{"formula": "ruthenium monosilicide", "sg": "No. 221", "case": "uniaxial tension along [100] superimposed on a constant hydrostatic tensile stress of 2 GPa, other stress components relaxed, stress and strain relative to the hydrostatic state", "xc": "DFT (r2SCAN)", "remark": "past the first instability in r2SCAN", "stiffness of the softest long-wavelength acoustic wave (at 8.8% tensile strain) [GPa]": 29.8}